Calculated properties

According to r2SCAN meta-GGA, a (110) slab of tetragonal WMoPt4 (P4/mmm, tetragonal) (5.8 Å thick) has a work function Φ of 5.17 eV.
At the r2SCAN meta-GGA level, a (100) slab of tetragonal Si2C (I-4m2, tetragonal) (8.1 Å thick) shows a mean nearest-neighbor separation of 1.940 angstrom, a geometric slab thickness excluding atomic radii of 7.845 angstrom and a min. internuclear distance of 1.808 angstrom.
According to SevenNet-0+D3(BJ) (machine-learned potential), monoclinic Hf2SnSSe5 (Cm, monoclinic) has an arithmetic mean of the Voigt and Reuss shear moduli of 16.03 GPa, an E_VRH of 40.71 GPa and a Poisson's ratio νH in the Hill approximation of 0.270.
According to PET-MAD-S 1.6 (machine-learned potential), a neutral Pd-on-Al antisite (11-fold site) in PdAl6Ge2 (P31m) (27-atom cell, from the pure elements) has an E_f of -1.37 eV.
At the HSE06 hybrid DFT level, a (100) slab of monoclinic La2Rh2In3 (C2/m, monoclinic) (14.1 Å thick) shows a work function Φ of 3.30 eV.
At the PBEsol+D3(BJ) level, the neutral point defect Li_i in monoclinic Cd5ZnS5Se (Cm, monoclinic) (relative to the pure elements, supercell of 36 atoms) (remark: doubtful: it includes the strain energy of another functional's geometry) shows an E_f of -0.11 eV.
At the PET-OMAD-S (machine-learned potential) level, K2NaH3Cl6 (C2/m) shows a transverse sound velocity vt of the polycrystalline aggregate of 1.400 km/s and a Debye temperature from elastic constants of 155.9 K.
At the PET-OMAD-S (machine-learned potential) level, monoclinic Ge9C (Cm, monoclinic) shows an arithmetic mean of the Voigt and Reuss shear moduli of 44.81 GPa, an E_VRH of 112.4 GPa, a Poisson's ratio νH in the Hill approximation of 0.254, an estimated Vickers hardness (empirical correlation) of 6.766 GPa, a longitudinal sound speed in the polycrystalline material of 4.977 km/s and a transverse sound velocity vt of the polycrystalline aggregate of 2.858 km/s.